Simulation summary

We ran r²SCAN on NiPd₂AuAl₄ in R3̄m and found that its unscreened intraband plasma energy is 7.62 eV, its unscreened plasma energy (minimum over polarisation directions) is 7.52 eV, its position of the lowest plasmon resonance is 17.75 eV, its opaque-surface solar absorptance α_sol is 32 %, its visible light transmittance of a 10 nm film is 32 % and its spectral extent of optical hyperbolicity is 0.00 eV. We ran r²SCAN on G-phase Hf₆Ni₁₆Si₇ and found that its unscreened intraband plasma energy is 2.10 eV, its position of the lowest plasmon resonance is 19.31 eV, its opaque-surface solar absorptance α_sol is 43 %, its visible light transmittance of a 10 nm film is 21 % and its average interband contribution to Im(ε) in the 800–2500 nm range is 43. We ran r²SCAN on α-VIr in Cmmm and found that its unscreened intraband plasma energy is 3.30 eV, its unscreened plasma energy (minimum over polarisation directions) is 2.73 eV, its position of the lowest plasmon resonance is 12.34 eV, its opaque-surface solar absorptance α_sol is 40 %, its visible light transmittance of a 10 nm film is 9 % and its spectral extent of optical hyperbolicity is 0.00 eV. We ran r2SCAN+rVV10 on La₅Sb₃Br in P6₃/mcm and found that its unscreened intraband plasma energy is 2.36 eV, its unscreened plasma energy (minimum over polarisation directions) is 1.71 eV, its position of the lowest plasmon resonance is 9.96 eV, its opaque-surface solar absorptance α_sol is 57 %, its visible light transmittance of a 10 nm film is 51 % and its spectral extent of optical hyperbolicity is 0.00 eV. When YbSi₂ in P6/mmm is calculated with r²SCAN, the unscreened intraband plasma energy is 3.96 eV, the unscreened plasma energy (minimum over polarisation directions) is 3.27 eV, the position of the lowest plasmon resonance is 16.28 eV, the plasmonic quality factor −ε1/ε2 at 633 nm is 0.62, the opaque-surface solar absorptance α_sol is 34 % and the visible light transmittance of a 10 nm film is 22 %. When YSc₂Rh₉ in R3̄m is calculated with r²SCAN, the unscreened intraband plasma energy is 4.00 eV, the unscreened plasma energy (minimum over polarisation directions) is 3.49 eV, the position of the lowest plasmon resonance is 9.93 eV, the plasmonic quality factor −ε1/ε2 at 633 nm is 0.40, the opaque-surface solar absorptance α_sol is 31 % and the visible light transmittance of a 10 nm film is 16 %. We ran r²SCAN on SrCuSi₂ in P2₁/m and found that its unscreened intraband plasma energy is 3.56 eV, its unscreened plasma energy (minimum over polarisation directions) is 2.33 eV, its position of the lowest plasmon resonance is 14.07 eV, its opaque-surface solar absorptance α_sol is 50 %, its visible light transmittance of a 10 nm film is 32 % and its spectral extent of optical hyperbolicity is 0.00 eV. When CaMg₂In₈ in C2/m is calculated with r²SCAN, the unscreened intraband plasma energy is 6.11 eV, the unscreened plasma energy (minimum over polarisation directions) is 5.75 eV, the position of the lowest plasmon resonance is 11.30 eV, the plasmonic quality factor −ε1/ε2 at 633 nm is 1.6, the opaque-surface solar absorptance α_sol is 16 % and the visible light transmittance of a 10 nm film is 15 %. We ran r²SCAN on Pt4Zn3In in I4/mmm and found that its unscreened intraband plasma energy is 7.13 eV, its unscreened plasma energy (minimum over polarisation directions) is 6.30 eV, its position of the lowest plasmon resonance is 14.21 eV, its plasmonic quality factor −ε1/ε2 at 633 nm is 0.39, its opaque-surface solar absorptance α_sol is 36 % and its visible light transmittance of a 10 nm film is 35 %. We ran r2SCAN+rVV10 on Sb₄PTe₇ in P3̄m1 and found that its unscreened intraband plasma energy is 2.00 eV, its unscreened plasma energy (minimum over polarisation directions) is 1.29 eV, its position of the lowest plasmon resonance is 16.80 eV, its plasmonic quality factor −ε1/ε2 at 633 nm is 0.43, its opaque-surface solar absorptance α_sol is 27 % and its visible light transmittance of a 10 nm film is 9 %. When BaSrPtAl in R3m is calculated with r2SCAN+rVV10, the unscreened intraband plasma energy is 2.86 eV, the unscreened plasma energy (minimum over polarisation directions) is 1.83 eV, the position of the lowest plasmon resonance is 6.71 eV, the plasmonic quality factor −ε1/ε2 at 633 nm is 0.84, the opaque-surface solar absorptance α_sol is 41 % and the visible light transmittance of a 10 nm film is 48 %. When Y₃Rh₄In₇ in C2/m is calculated with r²SCAN, the unscreened intraband plasma energy is 3.52 eV, the unscreened plasma energy (minimum over polarisation directions) is 2.44 eV, the position of the lowest plasmon resonance is 12.47 eV, the plasmonic quality factor −ε1/ε2 at 633 nm is 0.33, the opaque-surface solar absorptance α_sol is 37 % and the visible light transmittance of a 10 nm film is 27 %. We ran r2SCAN+rVV10 on La₂Pt₂Te in I4/mmm and found that its unscreened intraband plasma energy is 2.76 eV, its unscreened plasma energy (minimum over polarisation directions) is 1.98 eV, its position of the lowest plasmon resonance is 12.82 eV, its opaque-surface solar absorptance α_sol is 56 %, its visible light transmittance of a 10 nm film is 36 % and its spectral extent of optical hyperbolicity is 0.00 eV. We ran r²SCAN on WMo₃ in Immm and found that its unscreened intraband plasma energy is 8.02 eV, its unscreened plasma energy (minimum over polarisation directions) is 7.94 eV, its position of the lowest plasmon resonance is 11.02 eV, its opaque-surface solar absorptance α_sol is 35 %, its visible light transmittance of a 10 nm film is 14 % and its spectral extent of optical hyperbolicity is 0.00 eV. When BaPdSb in P6₃/mmc is calculated with r2SCAN+rVV10, the unscreened intraband plasma energy is 4.14 eV, the unscreened plasma energy (minimum over polarisation directions) is 1.01 eV, the position of the lowest plasmon resonance is 2.89 eV, the spectral width of the transmission window above the plasmon is 0.00 eV, the plasmonic quality factor −ε1/ε2 at 633 nm is 0.08 and the opaque-surface solar absorptance α_sol is 50 %. When La2CuSb4 in P-4m2 is calculated with r2SCAN+rVV10, the unscreened intraband plasma energy is 4.45 eV, the unscreened plasma energy (minimum over polarisation directions) is 1.36 eV, the position of the lowest plasmon resonance is 14.69 eV, the opaque-surface solar absorptance α_sol is 46 %, the visible light transmittance of a 10 nm film is 38 % and the spectral extent of optical hyperbolicity is 0.36 eV. We ran r²SCAN on Ti₄WC₄N in R3̄m and found that its unscreened intraband plasma energy is 4.85 eV, its unscreened plasma energy (minimum over polarisation directions) is 4.75 eV, its position of the lowest plasmon resonance is 23.68 eV, its opaque-surface solar absorptance α_sol is 46 %, its visible light transmittance of a 10 nm film is 43 % and its spectral extent of optical hyperbolicity is 0.00 eV. We ran r²SCAN on SrLa₂Ag₃ in P4/mmm and found that its unscreened intraband plasma energy is 4.27 eV, its unscreened plasma energy (minimum over polarisation directions) is 3.47 eV, its position of the lowest plasmon resonance is 10.55 eV, its plasmonic quality factor −ε1/ε2 at 633 nm is 0.34, its opaque-surface solar absorptance α_sol is 42 % and its visible light transmittance of a 10 nm film is 43 %. We ran r²SCAN on La5Ni2Al3 in Cmcm and found that its unscreened intraband plasma energy is 1.96 eV, its unscreened plasma energy (minimum over polarisation directions) is 1.77 eV, its position of the lowest plasmon resonance is 11.89 eV, its plasmonic quality factor −ε1/ε2 at 633 nm is 0.09, its opaque-surface solar absorptance α_sol is 40 % and its visible light transmittance of a 10 nm film is 21 %. When CaHgSn in P63/mmc is calculated with r²SCAN, the unscreened intraband plasma energy is 2.38 eV, the unscreened plasma energy (minimum over polarisation directions) is 1.46 eV, the position of the lowest plasmon resonance is 11.12 eV, the plasmonic quality factor −ε1/ε2 at 633 nm is 0.06, the opaque-surface solar absorptance α_sol is 40 % and the visible light transmittance of a 10 nm film is 18 %. We ran r²SCAN on Mg2ZrCo in P4mm and found that its unscreened intraband plasma energy is 3.62 eV, its position of the lowest plasmon resonance is 13.01 eV, its opaque-surface solar absorptance α_sol is 43 %, its visible light transmittance of a 10 nm film is 23 % and its average interband contribution to Im(ε) in the 800–2500 nm range is 32. When Zn₁₃Ga₃ in Amm2 is calculated with r²SCAN, the unscreened intraband plasma energy is 6.57 eV, the unscreened plasma energy (minimum over polarisation directions) is 6.40 eV, the position of the lowest plasmon resonance is 12.21 eV, the opaque-surface solar absorptance α_sol is 32 %, the visible light transmittance of a 10 nm film is 18 % and the spectral extent of optical hyperbolicity is 0.00 eV. When LaMnCuSi₂ in I4̄m2 is calculated with r²SCAN, the unscreened intraband plasma energy is 3.76 eV, the unscreened plasma energy (minimum over polarisation directions) is 3.65 eV, the position of the lowest plasmon resonance is 14.86 eV, the opaque-surface solar absorptance α_sol is 50 %, the visible light transmittance of a 10 nm film is 24 % and the spectral extent of optical hyperbolicity is 0.00 eV. When Ca5Ag5Zn2 in C2/m is calculated with r²SCAN, the unscreened intraband plasma energy is 4.09 eV, the unscreened plasma energy (minimum over polarisation directions) is 3.44 eV, the position of the lowest plasmon resonance is 4.16 eV, the spectral width of the transmission window above the plasmon is 0.00 eV, the plasmonic quality factor −ε1/ε2 at 633 nm is 1.3 and the opaque-surface solar absorptance α_sol is 25 %. We ran r2SCAN+rVV10 on Sr₃Zn₂Bi₄ in C2/m and found that its unscreened intraband plasma energy is 2.64 eV, its unscreened plasma energy (minimum over polarisation directions) is 1.10 eV, its position of the lowest plasmon resonance is 10.96 eV, its opaque-surface solar absorptance α_sol is 53 %, its visible light transmittance of a 10 nm film is 30 % and its spectral extent of optical hyperbolicity is 0.03 eV. When La3N2S in P-3m1 is calculated with r²SCAN, the unscreened intraband plasma energy is 3.30 eV, the unscreened plasma energy (minimum over polarisation directions) is 1.56 eV, the position of the lowest plasmon resonance is 1.53 eV, the onset of interband transitions is 0.47 eV, the spectral width of the transmission window above the plasmon is 0.83 eV and the opaque-surface solar absorptance α_sol is 64 %. When Sc2Ni2Ag in P4/mbm is calculated with r²SCAN, the unscreened intraband plasma energy is 4.09 eV, the unscreened plasma energy (minimum over polarisation directions) is 3.98 eV, the position of the lowest plasmon resonance is 12.02 eV, the plasmonic quality factor −ε1/ε2 at 633 nm is 0.23, the opaque-surface solar absorptance α_sol is 38 % and the visible light transmittance of a 10 nm film is 28 %. We ran r²SCAN on Sr₄Pd₃Zn in Pmm2 and found that its unscreened intraband plasma energy is 3.17 eV, its unscreened plasma energy (minimum over polarisation directions) is 2.46 eV, its position of the lowest plasmon resonance is 6.56 eV, its plasmonic quality factor −ε1/ε2 at 633 nm is 0.34, its opaque-surface solar absorptance α_sol is 46 % and its visible light transmittance of a 10 nm film is 41 %. When Ca₂AgGe₂Si in Fmmm is calculated with r²SCAN, the unscreened intraband plasma energy is 1.99 eV, the unscreened plasma energy (minimum over polarisation directions) is 1.57 eV, the position of the lowest plasmon resonance is 13.28 eV, the opaque-surface solar absorptance α_sol is 56 %, the visible light transmittance of a 10 nm film is 21 % and the spectral extent of optical hyperbolicity is 0.00 eV. We ran r²SCAN on TaNb₆ in I4/mmm and found that its unscreened intraband plasma energy is 8.37 eV, its unscreened plasma energy (minimum over polarisation directions) is 8.07 eV, its position of the lowest plasmon resonance is 10.99 eV, its plasmonic quality factor −ε1/ε2 at 633 nm is 0.12, its opaque-surface solar absorptance α_sol is 31 % and its visible light transmittance of a 10 nm film is 24 %. We ran r²SCAN on ScNiGa in Pnma and found that its unscreened intraband plasma energy is 4.17 eV, its unscreened plasma energy (minimum over polarisation directions) is 3.04 eV, its position of the lowest plasmon resonance is 6.39 eV, its plasmonic quality factor −ε1/ε2 at 633 nm is 0.01, its opaque-surface solar absorptance α_sol is 41 % and its visible light transmittance of a 10 nm film is 25 %. We ran r²SCAN on MgFe₃Rh₄ in R3̄m and found that its unscreened intraband plasma energy is 4.34 eV, its opaque-surface solar absorptance α_sol is 41 %, its visible light transmittance of a 10 nm film is 13 %, its spectral extent of optical hyperbolicity is 0.00 eV and its average interband contribution to Im(ε) in the 800–2500 nm range is 23.